Simulation summary

LaPtGe2 (Cmcm) / DFT-r2SCAN / states at the Fermi level 0.33 per eV per atom
Ca3Ag3Ga8 (Immm) / DFT-r2SCAN / states at the Fermi level 0.26 per eV per atom